First-principles data

According to r²SCAN, Na6HgCl8 (space group Fm-3m) has an average net Bader charge per Na atom of 0.88 e, an average net Bader charge per Hg atom of 0.93 e and an average net Bader charge per Cl atom of -0.78 e. At the r²SCAN level, Co₂VGe (space group Fm3̄m) shows an average net Bader charge per Co atom of -0.38 e, an average net Bader charge per V atom of 1.04 e and an average net Bader charge per Ge atom of -0.28 e. According to r²SCAN, Ca2MnIr3Ga4 (space group P-4m2) has an average net Bader charge per Ca atom of 1.43 e, an average net Bader charge per Mn atom of 0.56 e, an average net Bader charge per Ir atom of -1.48 e and an average net Bader charge per Ga atom of 0.26 e. According to r²SCAN, Na₂CuRhCl₆ (space group R3) has an average net Bader charge per Na atom of 0.89 e, an average net Bader charge per Cu atom of 0.82 e, an average net Bader charge per Rh atom of 0.96 e and an average net Bader charge per Cl atom of -0.59 e. At the r²SCAN level, AgBiO₂ (space group P6₃/mmc) shows an average net Bader charge per Ag atom of 0.49 e, an average net Bader charge per Bi atom of 1.95 e and an average net Bader charge per O atom of -1.22 e. According to r²SCAN, IrIn6Ge2 (space group P-62m) has an average net Bader charge per Ir atom of -1.39 e, an average net Bader charge per In atom of 0.45 e and an average net Bader charge per Ge atom of -0.67 e. At the r²SCAN level, CaAu6Zn6 (space group P6/mmm) shows an average net Bader charge per Ca atom of 1.44 e, an average net Bader charge per Au atom of -0.66 e and an average net Bader charge per Zn atom of 0.42 e. At the r²SCAN+rVV10 level, Tl₃PaSb₃S₈ (space group R3̄m) shows an average net Bader charge per Tl atom of 0.61 e, an average net Bader charge per Pa atom of 2.20 e, an average net Bader charge per Sb atom of 1.29 e and an average net Bader charge per S atom of -0.98 e. According to r²SCAN+rVV10, (NO₂)AsF₆ (nitronium hexafluoroarsenate) (space group C2/m) has an average net Bader charge per As atom of 3.27 e, an average net Bader charge per N atom of 1.05 e, an average net Bader charge per O atom of -0.07 e and an average net Bader charge per F atom of -0.70 e. At the r²SCAN level, Ca₃Pd₈In (space group R3m) shows an average net Bader charge per Ca atom of 1.38 e, an average net Bader charge per Pd atom of -0.57 e and an average net Bader charge per In atom of 0.42 e. At the r²SCAN level, HfRh2Si2 (space group I4/mmm) shows an average net Bader charge per Hf atom of 1.80 e, an average net Bader charge per Rh atom of -1.15 e and an average net Bader charge per Si atom of 0.25 e. At the r²SCAN level, CaMnAgP (space group P4/nmm) shows an average net Bader charge per Ca atom of 1.42 e, an average net Bader charge per Mn atom of 0.68 e, an average net Bader charge per Ag atom of -0.49 e and an average net Bader charge per P atom of -1.61 e. At the r²SCAN+rVV10 level, C8H20Br4N2Pb (space group P21/c) shows an average net Bader charge per N atom of -1.13 e, an average net Bader charge per H atom of 0.15 e, an average net Bader charge per Pb atom of 1.18 e, an average net Bader charge per C atom of 0.09 e and an average net Bader charge per Br atom of -0.68 e. According to r²SCAN, La₄Sn₅Ge₂ (space group P2/m) has an average net Bader charge per La atom of 1.41 e, an average net Bader charge per Sn atom of -0.73 e and an average net Bader charge per Ge atom of -1.00 e. At the r²SCAN level, Ti₆WAl₅ (space group Cmmm) shows an average net Bader charge per Ti atom of 0.88 e, an average net Bader charge per W atom of -2.12 e and an average net Bader charge per Al atom of -0.64 e. At the r²SCAN level, Mn2ZnC (space group R3m) shows an average net Bader charge per Mn atom of 0.79 e, an average net Bader charge per Zn atom of -0.21 e and an average net Bader charge per C atom of -1.38 e. According to r²SCAN, Mg₂PtGa₆ (space group C2/m) has an average net Bader charge per Mg atom of 1.59 e, an average net Bader charge per Pt atom of -1.89 e and an average net Bader charge per Ga atom of -0.21 e. At the r²SCAN level, AuAlSn (space group P4/nmm) shows an average net Bader charge per Au atom of -2.18 e, an average net Bader charge per Al atom of 1.80 e and an average net Bader charge per Sn atom of 0.38 e. According to r²SCAN, NiRuZnGe (space group F4̄3m) has an average net Bader charge per Ni atom of -0.08 e, an average net Bader charge per Ru atom of -0.56 e, an average net Bader charge per Zn atom of 0.43 e and an average net Bader charge per Ge atom of 0.21 e. According to r²SCAN+U+rVV10, KLiFe₂I₈ (space group C2/m) has an average net Bader charge per K atom of 0.86 e, an average net Bader charge per Li atom of 0.91 e, an average net Bader charge per Fe atom of 1.16 e and an average net Bader charge per I atom of -0.51 e. At the r²SCAN+rVV10 level, Cs₂ThBr₆ (space group Fm3̄m) shows an average net Bader charge per Cs atom of 0.87 e, an average net Bader charge per Th atom of 2.43 e and an average net Bader charge per Br atom of -0.69 e. At the r²SCAN level, BaYPt (space group P4/nmm) shows an average net Bader charge per Ba atom of 0.98 e, an average net Bader charge per Y atom of 1.50 e and an average net Bader charge per Pt atom of -2.48 e. According to r²SCAN+U, AgCuMnCl₆ (space group C2/c) has an average net Bader charge per Ag atom of 0.75 e, an average net Bader charge per Cu atom of 1.02 e, an average net Bader charge per Mn atom of 1.57 e and an average net Bader charge per Cl atom of -0.56 e. At the r²SCAN level, Y4IrInGe4 (space group C2/m) shows an average net Bader charge per Y atom of 1.60 e, an average net Bader charge per Ir atom of -1.38 e, an average net Bader charge per In atom of -0.45 e and an average net Bader charge per Ge atom of -1.14 e. At the r²SCAN+U+rVV10 level, C₄H₁₆Mn₂N₂O₁₄P₂ (space group P2₁/c) shows an average net Bader charge per N atom of -1.18 e, an average net Bader charge per H atom of 0.45 e, an average net Bader charge per Mn atom of 1.60 e, an average net Bader charge per C atom of 1.04 e, an average net Bader charge per P atom of 3.86 e and an average net Bader charge per O atom of -1.42 e. According to r²SCAN, ZrRhGe (space group P6̄2m) has an average net Bader charge per Zr atom of 1.69 e, an average net Bader charge per Rh atom of -1.32 e and an average net Bader charge per Ge atom of -0.38 e. According to r²SCAN, Gd₃CuSiS₇ (space group P6₃) has an average net Bader charge per Gd atom of 1.95 e, an average net Bader charge per Cu atom of 0.39 e, an average net Bader charge per Si atom of 2.71 e and an average net Bader charge per S atom of -1.28 e. At the r²SCAN level, BaSrSiO₄ (space group P2₁/m) shows an average net Bader charge per Ba atom of 1.63 e, an average net Bader charge per Sr atom of 1.61 e, an average net Bader charge per Si atom of 3.28 e and an average net Bader charge per O atom of -1.63 e. At the r²SCAN level, MnPd3Zn (space group Cmcm) shows an average net Bader charge per Mn atom of 0.91 e, an average net Bader charge per Pd atom of -0.44 e and an average net Bader charge per Zn atom of 0.41 e. According to r²SCAN+rVV10, K2BiScSe4 (space group P2/m) has an average net Bader charge per K atom of 0.79 e, an average net Bader charge per Bi atom of 1.20 e, an average net Bader charge per Sc atom of 1.83 e and an average net Bader charge per Se atom of -1.15 e. According to r²SCAN, Ti₂Nb₅Ru (space group Pbam) has an average net Bader charge per Ti atom of 1.04 e, an average net Bader charge per Nb atom of -0.10 e and an average net Bader charge per Ru atom of -1.60 e. According to r²SCAN, Nb7S8 (space group P3m1) has an average net Bader charge per Nb atom of 1.35 e and an average net Bader charge per S atom of -1.18 e.